PW91 predicts that orthorhombic YScAl2N4 (space group Pmm2) (biaxial ε∥ = -3%, (001) plane) has a calculated direct band gap of 0.641 eV.
r²SCAN predicts that trigonal Ga6PN5 (space group P31m) (biaxial ε∥ = +1%, (0001) plane) has a calculated direct band gap of 1.716 eV.